Calculated properties

r2SCAN run on Fe3Al2 in R-3m finished: magnetic moment = 1.26 μB per atom
r2SCAN run on Y3Pd in Pnma finished: magnetic moment = 0.18 μB per atom
r2SCAN run on AgMgF3 in Imma finished: magnetic moment = 0.00 μB per atom
r2SCAN run on Y2RhGa3 in Cm finished: magnetic moment = 0.00 μB per atom